Calculations on a neutral Ru vacancy in Ru3Ge7 (Im-3m) (40-atom cell) with DFT-LDA yield a near-Fermi-level density of states (DOS, window half-width ≈ 0.4 eV) of 0.325 states/eV per atom.
With SOGGA, we obtain for Zr substituting for Mo in MoP (P3m1) (1 in 18) a near-Fermi-level density of states (DOS, window half-width ≈ 0.4 eV) of 0.435 states/eV per atom.
With r²SCAN, we obtain for cubic MnCu3N (Pm-3m) a near-Fermi-level density of states (DOS, window half-width ≈ 0.4 eV) of 0.569 states/eV per atom, a spin polarisation of the electronic states near the Fermi level of -34.98 %, a highest spin moment of any atom of 4.127 μ_B and a ΔE_mix vs. Pm-3m Cu4N and Pm-3m Mn4N of 194.7 meV atom⁻¹.
Calculations on Ca incorporated on the Mg sublattice (Ca(Mg)) in cubic MgRh2 (Fd-3m) (1 out of 8) with optB88-vdW yield a near-Fermi-level density of states (DOS, window half-width ≈ 0.4 eV) of 1.011 states/eV per atom.